Computed values

RPBE at r²SCAN's lattice run on alpha-GaN, N_i–P_N complex, charge state +1, C1 symmetry finished: mean distance from P to 2 N neighbours (for the defect's P) = 1.770 Å, mean distance from N to 3 Ga neighbours (for the defect's N) = 1.918 Å